Computed values

When a F–F defect pair (FO–FO) in baddeleyite-type HfO2 (charge 0, on the O site with 3 Hf at 2.04 to 2.14 Å) is calculated with r2SCAN meta-GGA (remark: such values missed their lab check, which had only other elements; the frozen core may make Hf's shifts 10 to 20% too large), the initial-state Hf 4f BE shift vs. pristine bulk (one atom, 1.7 Å from defect center) is 0.24 eV, the initial-state Hf 4f BE shift vs. pristine bulk (one atom, 2.4 Å from defect center) is 0.39 eV, the initial-state Hf 4f BE shift vs. pristine bulk (one atom, 2.6 Å from defect center) is 0.01 eV, the initial-state Hf 4f BE shift vs. pristine bulk (one atom, 2.7 Å from defect center) is 0.35 eV, the initial-state Hf 4f BE shift vs. pristine bulk (one atom, 3.7 Å from defect center) is -0.55 eV and the initial-state Hf 4f BE shift vs. pristine bulk (one atom, 4.5 Å from defect center) is 0.18 eV.